DFT (PBE) predicts that ScB3O6 [#5] has a hole mass (harmonic mean over directions) of 2.259 m_e, a shear modulus (Hill average) of 23.84 GPa and a Young's modulus (Hill average) of 65.43 GPa.
DFT (LDA) gives SnGeSi2O8 [Pmmm] (+0.8% uniaxial strain along [010]) a hole mass (harmonic mean over directions) of 1.427 m_e.
DFT (PBEsol) predicts that indium aluminum nitride (InAlN2) [#8] (-0.8% biaxial strain in the (001) plane) has a hole mass (harmonic mean over directions) of 0.469 m_e, an energy relative to the unstrained cell of 1.412 meV/atom and a mean in-plane stress, positive in tension of -2.230 GPa.
PBEsol+D3(BJ) gives spinel CdAl2O4 (remark: doubtful) a hole mass (harmonic mean over directions) of 0.714 m_e.
DFT (PBE) gives GeSe2 [#43] (+0.75% biaxial strain in the (001) plane) (remark: doubtful) a hole mass (harmonic mean over directions) of 2.882 m_e.
mBJ gives hafnium zirconium titanium oxide (HfZr2TiO8) [#121] (+3% uniaxial strain along [100], other dimensions held) a hole mass (harmonic mean over directions) of 2.071 m_e.
DFT (PBE) predicts that AlBN2 [P-4m2] (+2% biaxial strain in the (110) plane, other dimensions held) has a hole mass (harmonic mean over directions) of 0.677 m_e, an energy relative to the unstrained cell of 11.77 meV/atom and a mean in-plane stress, positive in tension of 11.29 GPa.
GLLB-SC predicts that Mo4Te3S5 [Cm] (-1.5% biaxial strain in the (100) plane, other dimensions held) has a hole mass (harmonic mean over directions) of 3.330 m_e.
DFT (LDA) predicts that cubic perovskite CaTiO3 (remark: doubtful) has a hole mass (harmonic mean over directions) of 1.105 m_e.
BLYP predicts that an isolated sheet of indium gallium telluride (In3GaTe4) has a hole mass (harmonic mean over directions) of 2.595 m_e.
DFT (LDA) gives WMo3S3Se5 [#156] (remark: doubtful: the gap is so narrow that the bands may be inverted) a hole mass (harmonic mean over directions) of 0.981 m_e.
DFT (PBE) predicts that cadmium zinc sulfide (CdZn3S4) [#156] (+2.4% uniaxial strain along [1-100], other dimensions held) has a hole mass (harmonic mean over directions) of 0.477 m_e.